r²SCAN gives tantalum on the zirconium site (Ta$_{Zr}$) in Zr$_{2}$IrNi$_{3}$Si$_{4}$ [P-4m2] (1 of 8 replaced) a lattice constant a of 3.773 Å, a lattice constant c of 9.719 Å and a change in volume per atom of -0.814 %.
r2SCAN+rVV10 gives CoPt$_{3}$Se$_{6}$ [R-3] a density of states within about 0.4 eV of the Fermi level of 0.418 states/eV per atom.